{"formula": "hydroxylated monoclinic ZrO2(-111), with 4.5 bridging OH per nm²", "case": "surface Zr atom (bonded to H and 6 O; 1.3 Å below the adsorbate-free surface's top heavy atom) beside the adsorbed product of the step O-Zr(C5H5)(NMe2)2* → O-ZrH(C5H5)(NMe2)* + MeN=CH2 (earlier: ZrCp(NMe2)3 binds at O-H and loses NMe2 as HNMe2), coverage 0.75 per nm²", "xc": "HSE06 ΔSCF on r²SCAN+rVV10 geometries", "remark": "its lab check passed, but had no case like this; its calibration, in a metal, may not carry over; the product may have lower forms; less sure for a transition metal in a compound", "Zr 3d5/2 BE (vs. E_vac of the adsorbate-free surface, one-point calibration to experiment) [eV]": 186.16}